DFT results

Crystal, System, Theory, Remark, "Average O 1s XPS binding-energy shift (initial-state approximation, referenced to the same atoms without the defect) [eV]"
amorphous InGaZnO4 (cooled at 270 K/ps), "12 O atoms (those within 4 Å of the defect) at interstitial H (charge -1; as H on metal; nearest metals Zn at 1.7 Å, In at 2.0 Å, Zn at 2.1 Å, Ga at 2.7 Å and Ga at 3.4 Å)", r²SCAN, "not checked against measurements; a learned potential made the glass; usually not the lowest form at this charge; without the cell's charged background, about 0.2 eV higher per unit of positive charge", -0.02